Calculated properties

## Y2Ni2Sn, slab model of the (010) surface, ~11 Å thick, outermost Ni replaced by Pd
PBEsol results
mean density of states in a window of roughly ±0.2 eV centred on E_F: 0.710 states/eV per atom

## tetragonal Sr3Au2Sn(110) slab (P4/mmm), 5.4 Å thick film
HSE06 results
remark: doubtful
mean density of states in a window of roughly ±0.2 eV centred on E_F: 0.537 states/eV per atom

## BaAu4As2, slab model of the (100) surface, thickness ≈ 12 Å, indices referred to the ordered cell, Cu substituted for the outermost Au
PBEsol results
mean density of states in a window of roughly ±0.2 eV centred on E_F: 0.386 states/eV per atom

## tetragonal Hf5Fe4Pd(101) slab (P4/mmm), 6.0 Å thick film
HSE06 results
mean density of states in a window of roughly ±0.2 eV centred on E_F: 0.393 states/eV per atom

## MoPtNi2 (I-4m2), (100) surface, 3.6 Å film
PBEsol results
mean density of states in a window of roughly ±0.2 eV centred on E_F: 1.326 states/eV per atom

## tetragonal SrLa2Sn2(100) slab (P4/mbm), 13.5 Å thick film
r²SCAN+SOC results
mean density of states in a window of roughly ±0.2 eV centred on E_F: 0.645 states/eV per atom

## orthorhombic Ag2ZnF5(010) slab (Cmcm), 10.8 Å thick film
HISS results
mean density of states in a window of roughly ±0.2 eV centred on E_F: 0.337 states/eV per atom

## orthorhombic HfNb3CN2(100) slab (Imm2), 11.0 Å thick film
N12 results
mean density of states in a window of roughly ±0.2 eV centred on E_F: 0.530 states/eV per atom

## tetragonal Fe3Pt2Pd(101) slab (P4/mmm), 10.4 Å thick film
PBEsol results
mean density of states in a window of roughly ±0.2 eV centred on E_F: 0.842 states/eV per atom
spin polarisation in the vicinity of the Fermi level: -58.55 %

## BaY2Ag3, slab model of the (110) surface, thickness ≈ 8 Å, indices referred to the ordered cell, Ca substituted for the outermost Ba
HSE06 results
mean density of states in a window of roughly ±0.2 eV centred on E_F: 0.725 states/eV per atom

## trigonal AgMnSe2(11-20) slab (P-3m1), 5.6 Å thick film
HSE06 results
mean density of states in a window of roughly ±0.2 eV centred on E_F: 0.314 states/eV per atom
spin polarisation in the vicinity of the Fermi level: 100 %
largest atomic spin magnetic moment: 4.391 Bohr magnetons

## IrRh2Ni2Al5 (R3m), (11-20) surface, 6.2 Å film
HSE12s results
remark: doubtful
mean density of states in a window of roughly ±0.2 eV centred on E_F: 0.375 states/eV per atom

## trigonal NiSiP2(11-20) slab (P3m1), 5.2 Å thick film
PBEsol results
mean density of states in a window of roughly ±0.2 eV centred on E_F: 0.375 states/eV per atom

## NiAu (P4/nmm), (001) surface, 13.9 Å film
PBEsol results
mean density of states in a window of roughly ±0.2 eV centred on E_F: 1.100 states/eV per atom
spin polarisation in the vicinity of the Fermi level: -62.84 %
largest atomic spin magnetic moment: 0.549 Bohr magnetons

## hexagonal CoAl6Ge2(10-10) slab (P-62m), 23.0 Å thick film
SOGGA results
mean density of states in a window of roughly ±0.2 eV centred on E_F: 0.287 states/eV per atom

## monoclinic ordered TiS0.5Te1.5 (Pm), two-dimensional (2D) nanosheet, 1 monolayer
HSE06+D3(BJ) results
mean density of states in a window of roughly ±0.2 eV centred on E_F: 0.230 states/eV per atom

## La3Bi2Se (P-3m1)
HSE06 results
mean density of states in a window of roughly ±0.2 eV centred on E_F: 0.294 states/eV per atom

## monoclinic Hf2TaS3Te3 (Cm)
rVV10 results
mean density of states in a window of roughly ±0.2 eV centred on E_F: 0.435 states/eV per atom
modulus of rigidity (Hill average): 19.41 GPa
polycrystalline Young's modulus (Hill): 48.26 GPa
ν_VRH: 0.243

## monoclinic V8Mo3(001) slab (C2/m), 11.3 Å thick film
r2SCAN results
mean density of states in a window of roughly ±0.2 eV centred on E_F: 1.146 states/eV per atom

## NbRu3, slab model of the (0001) surface, ~9 Å thick, outermost Ru replaced by Co
r2SCAN results
remark: doubtful
mean density of states in a window of roughly ±0.2 eV centred on E_F: 0.690 states/eV per atom

## tetragonal Sc2RhZn (P4/mmm)
rMS-RPBEl results
mean density of states in a window of roughly ±0.2 eV centred on E_F: 0.580 states/eV per atom
average Fermi velocity: 4.679 10⁵ m/s

## orthorhombic titanium monotelluride(100) slab (Pnma), 10.1 Å thick film
LDA results
mean density of states in a window of roughly ±0.2 eV centred on E_F: 1.093 states/eV per atom

## cubic NbFeIrAl(110) slab (F-43m), 6.4 Å thick film
optPBE-vdW results
remark: doubtful
mean density of states in a window of roughly ±0.2 eV centred on E_F: 0.759 states/eV per atom
spin polarisation in the vicinity of the Fermi level: -14.52 %
largest atomic spin magnetic moment: 2.019 Bohr magnetons

## Ag2Cu3Al, slab model of the (001) surface, thickness t ≈ 13 Å (ordered-cell indices)
PBEsol results
mean density of states in a window of roughly ±0.2 eV centred on E_F: 0.290 states/eV per atom